{"compound": "AlN", "system": "sheet", "method": "DFT (LDA)", "mean distance to the nearest neighbour [Å]": 1.789, "height between the outermost atoms [Å]": 0.000, "mean distance from Al to its 3 nearest neighbours [Å]": 1.789}